Calculated properties

With r2SCAN+rVV10, we obtain for wurtzite AlN alloyed with Sc at 16.7% of the cation sites (biaxially strained (+2%) (0001) film, single Al40Sc8N48 SQS, coherent polarization reversal through the layered hexagonal phase) (remark: this method missed its lab check; real films switch at far lower fields) an intrinsic coercive field from the path's steepest slope (forward) of 21.5 MV/cm and an intrinsic coercive field from the path's steepest slope (backward) of 21.5 MV/cm.
With r2SCAN+rVV10, we obtain for polar orthorhombic HfO2 containing Sn on 6.25% of cation sites and uncompensated V_O on 3.12% of O sites (fully relaxed at zero stress, one Hf30Sn2O62 special quasirandom structure, uniform switching path that exchanges the polar and spacer layers) (remark: this method missed its lab check; another path to the same state is lower; real films switch at far lower fields) an intrinsic coercive field from the path's steepest slope (forward) of 15.2 MV/cm and an intrinsic coercive field from the path's steepest slope (backward) of 10.1 MV/cm.
With DFT-PBEsol, we obtain for wurtzite-structure AlN containing 16.7 at.% magnesium and 8.33 at.% tantalum relative to total cations (biaxially strained (+2%) (0001) film, single Al36Mg8Ta4N48 SQS, coherent polarization reversal through the layered hexagonal phase) (remark: the same calculation in r2SCAN+rVV10 missed its lab check; real films switch at far lower fields) an intrinsic coercive field from the path's steepest slope (forward) of 17.1 MV/cm and an intrinsic coercive field from the path's steepest slope (backward) of 15.6 MV/cm.
Calculations on polar o-ZrO2 co-doped on the cation sublattice with La (6.25%) and Nb (6.25%) (zero external stress, single Zr28La2Nb2O64 SQS cell, concerted ferroelectric switching via tetragonal geometry) with DFT (r2SCAN) (remark: the same calculation in r2SCAN+rVV10 missed its lab check; probably an upper bound; real films switch at far lower fields) yield an intrinsic coercive field from the path's steepest slope (forward) of 6.6 MV/cm and an intrinsic coercive field from the path's steepest slope (backward) of 6.9 MV/cm.
Calculations on polar orthorhombic (Pca21) HfO2 with Ba on 3.12% of the cation sites and compensating vacancies on 1.56% of the O sites (stress-free, one quasi-random Hf31BaO63 cell, uniform polarization reversal through the tetragonal structure) with DFT (r2SCAN) (remark: the same calculation in r2SCAN+rVV10 missed its lab check; real films switch at far lower fields) yield an intrinsic coercive field from the path's steepest slope (forward) of 15.3 MV/cm and an intrinsic coercive field from the path's steepest slope (backward) of 8.5 MV/cm.
With DFT (r2SCAN), we obtain for wurtzite-structure AlN containing 4.17 at.% zinc and 4.17 at.% titanium relative to total cations (stress-free, single Al44Zn2Ti2N48 special quasirandom structure, collective polarization reversal through the hexagonal-BN-like intermediate) (remark: the same calculation in r2SCAN+rVV10 missed its lab check; real films switch at far lower fields) an intrinsic coercive field from the path's steepest slope (forward) of 29.5 MV/cm and an intrinsic coercive field from the path's steepest slope (backward) of 29.4 MV/cm.
Calculations on w-AlN:Y with Y at 16.7% of cation sites, filling adjacent (0001) cation layers successively (σ = 0, Al40Y8N48 cell, uniform +P → layered hexagonal → −P switching) with DFT-PBEsol (remark: the same calculation in r2SCAN+rVV10 missed its lab check; real films switch at far lower fields) yield an intrinsic coercive field from the path's steepest slope (forward) of 25.7 MV/cm and an intrinsic coercive field from the path's steepest slope (backward) of 25.8 MV/cm.
Calculations on Dy-doped polar orthorhombic HfO2 (Pca2₁) with Dy on 12.5% of cation sites and charge-compensating vacancies on 3.12% of O sites (cell relaxed to zero stress, single Hf28Dy4O62 SQS, all units switched together through Pbcm, oxygen penetrating the cation planes) with DFT (r2SCAN) (remark: the same calculation in r2SCAN+rVV10 missed its lab check; real films switch at far lower fields) yield an intrinsic coercive field from the path's steepest slope (forward) of 23.7 MV/cm and an intrinsic coercive field from the path's steepest slope (backward) of 30.8 MV/cm.
With DFT (LDA), we obtain for Ca-doped polar orthorhombic HfO2 (Pca2₁) with Ca on 3.12% of cation sites and charge-compensating vacancies on 1.56% of O sites ((001) film, +1% biaxial strain, Hf31CaO63 SQS cell, homogeneous polarization switching with polar and spacer layers interchanged) (remark: the same calculation in r2SCAN+rVV10 missed its lab check; real films switch at far lower fields) an intrinsic coercive field from the path's steepest slope (forward) of 26.0 MV/cm and an intrinsic coercive field from the path's steepest slope (backward) of 17.4 MV/cm.
Calculations on wurtzite-structure AlN with an overall cation-site B fraction of 25% and the dopants placed only in every other basal plane (σ = 0, Al36B12N48 cell, uniform +P → layered hexagonal → −P switching) with r2SCAN+rVV10 (remark: this method missed its lab check; real films switch at far lower fields) yield an intrinsic coercive field from the path's steepest slope (forward) of 69.7 MV/cm and an intrinsic coercive field from the path's steepest slope (backward) of 65.2 MV/cm.
With r2SCAN+rVV10, we obtain for HfO2:Zr (Pca2₁, Zr on 75% of cation sites) (zero external stress, single Zr24Hf8O64 SQS cell, concerted ferroelectric switching via tetragonal geometry) (remark: this method missed its lab check; real films switch at far lower fields) an intrinsic coercive field from the path's steepest slope (forward) of 12.8 MV/cm and an intrinsic coercive field from the path's steepest slope (backward) of 12.8 MV/cm.
Calculations on ZrO2, polar orthorhombic phase (Pca21) ((001) film at +1% in-plane biaxial strain, single-domain switching, cross-plane oxygen motion through Pbcm) with DFT-PBEsol (remark: the same calculation in r2SCAN+rVV10 missed its lab check; real films switch at far lower fields) yield an intrinsic coercive field from the path's steepest slope (forward) of 14.4 MV/cm and an intrinsic coercive field from the path's steepest slope (backward) of 14.1 MV/cm.
Calculations on wurtzite Al0.67Sc0.33N alloyed with Ga at 33.3% of the cation sites (stress-free, single Sc16Al16Ga16N48 special quasirandom structure, collective polarization reversal through the hexagonal-BN-like intermediate) with DFT (r2SCAN) (remark: the same calculation in r2SCAN+rVV10 missed its lab check; real films switch at far lower fields) yield an intrinsic coercive field from the path's steepest slope (forward) of 17.8 MV/cm and an intrinsic coercive field from the path's steepest slope (backward) of 18.2 MV/cm.
Calculations on polar orthorhombic (Pca21) Hf0.5Zr0.5O2 with Ga on 3.12% of the cation sites and F on 1.56% of the anion sites (stress-free, one quasi-random Zr16Hf15GaO63F cell, uniform polarization reversal with oxygen crossing the cation planes, through Pbcm) with r2SCAN+rVV10 (remark: this method missed its lab check; real films switch at far lower fields) yield an intrinsic coercive field from the path's steepest slope (forward) of 14.1 MV/cm and an intrinsic coercive field from the path's steepest slope (backward) of 14.1 MV/cm.
Calculations on polar orthorhombic (Pca21) HfO2 with Sc on 6.25% of the cation sites and F on 3.12% of the anion sites (stress-free, one quasi-random Hf30Sc2O62F2 cell, uniform polarization reversal with the polar and spacer layers swapping roles) with DFT (LDA) (remark: the same calculation in r2SCAN+rVV10 missed its lab check; another path to the same state is lower; real films switch at far lower fields) yield an intrinsic coercive field from the path's steepest slope (forward) of 23.2 MV/cm and an intrinsic coercive field from the path's steepest slope (backward) of 17.5 MV/cm.
Calculations on polar orthorhombic (Pca21) ZrO2 with Gd on 6.25% of the cation sites and compensating vacancies on 1.56% of the O sites ((111) film at -1% biaxial strain, one quasi-random Zr30Gd2O63 cell, uniform polarization reversal through the tetragonal structure) with DFT (LDA) (remark: the same calculation in r2SCAN+rVV10 missed its lab check; real films switch at far lower fields) yield an intrinsic coercive field from the path's steepest slope (forward) of 11.0 MV/cm and an intrinsic coercive field from the path's steepest slope (backward) of 7.7 MV/cm.
With DFT (r2SCAN), we obtain for wurtzite Al0.67Sc0.33N alloyed with La at 16.7% of the cation sites (biaxially strained (+3%) (0001) film, single Al24Sc16La8N48 SQS, coherent polarization reversal through the layered hexagonal phase) (remark: the same calculation in r2SCAN+rVV10 missed its lab check; real films switch at far lower fields) an intrinsic coercive field from the path's steepest slope (forward) of 16.6 MV/cm and an intrinsic coercive field from the path's steepest slope (backward) of 15.2 MV/cm.
Calculations on wurtzite-structure GaN containing 16.7 at.% magnesium and 16.7 at.% silicon relative to total cations (stress-free, single Ga32Mg8Si8N48 special quasirandom structure, collective polarization reversal through the hexagonal-BN-like intermediate) with DFT (r2SCAN) (remark: the same calculation in r2SCAN+rVV10 missed its lab check; real films switch at far lower fields) yield an intrinsic coercive field from the path's steepest slope (forward) of 42.8 MV/cm and an intrinsic coercive field from the path's steepest slope (backward) of 44.3 MV/cm.
With DFT-PBEsol, we obtain for Sc-doped polar orthorhombic ZrO2 (Pca2₁) with Sc on 6.25% of cation sites and charge-compensating vacancies on 1.56% of O sites (biaxially strained (+1%) (111) film, single Zr30Sc2O63 SQS, coherent polarization reversal, O-crossing path through Pbcm (cation planes traversed)) (remark: the same calculation in r2SCAN+rVV10 missed its lab check; real films switch at far lower fields) an intrinsic coercive field from the path's steepest slope (forward) of 15.7 MV/cm and an intrinsic coercive field from the path's steepest slope (backward) of 15.5 MV/cm.
With DFT (LDA), we obtain for wurtzite-type GaN doped with magnesium on 8.33% of the cation sites and oxygen on 8.33% of the anion sites (stress-free, single Ga44Mg4N44O4 special quasirandom structure, collective polarization reversal through the hexagonal-BN-like intermediate) (remark: the same calculation in r2SCAN+rVV10 missed its lab check; real films switch at far lower fields) an intrinsic coercive field from the path's steepest slope (forward) of 38.7 MV/cm and an intrinsic coercive field from the path's steepest slope (backward) of 38.7 MV/cm.
Calculations on wurtzite Al0.75Sc0.25N alloyed with Ga at 16.7% of the cation sites (biaxially strained (-1%) (0001) film, single Al28Sc12Ga8N48 SQS, coherent polarization reversal through the layered hexagonal phase) with DFT (r2SCAN) (remark: the same calculation in r2SCAN+rVV10 missed its lab check; real films switch at far lower fields) yield an intrinsic coercive field from the path's steepest slope (forward) of 32.9 MV/cm and an intrinsic coercive field from the path's steepest slope (backward) of 32.8 MV/cm.
With DFT-PBEsol, we obtain for wz-GaN:Sc (16.7 at.% of cations) with Sc in unbroken [0001] columns (σ = 0, Ga40Sc8N48 cell, uniform +P → layered hexagonal → −P switching) (remark: the same calculation in r2SCAN+rVV10 missed its lab check; real films switch at far lower fields) an intrinsic coercive field from the path's steepest slope (forward) of 31.8 MV/cm and an intrinsic coercive field from the path's steepest slope (backward) of 31.9 MV/cm.
Calculations on polar o-HfO2 co-doped on the cation sublattice with La (12.5%) and W (6.25%) (fully relaxed at zero stress, one Hf26La4W2O64 special quasirandom structure, uniform switching path that exchanges the polar and spacer layers) with DFT-PBEsol (remark: the same calculation in r2SCAN+rVV10 missed its lab check; another path to the same state is lower; real films switch at far lower fields) yield an intrinsic coercive field from the path's steepest slope (forward) of 10.9 MV/cm and an intrinsic coercive field from the path's steepest slope (backward) of 7.2 MV/cm.
Calculations on HfO2 (polar orthorhombic, Pca2_1) co-doped with La on 3.12% and Gd on 3.12% of cation sites, with charge-compensating vacancies on 1.56% of the O sublattice (cell relaxed to zero stress, single Hf30LaGdO63 SQS, all units switched together through Pbcm, oxygen penetrating the cation planes) with r2SCAN+rVV10 (remark: this method missed its lab check; real films switch at far lower fields) yield an intrinsic coercive field from the path's steepest slope (forward) of 17.8 MV/cm and an intrinsic coercive field from the path's steepest slope (backward) of 18.0 MV/cm.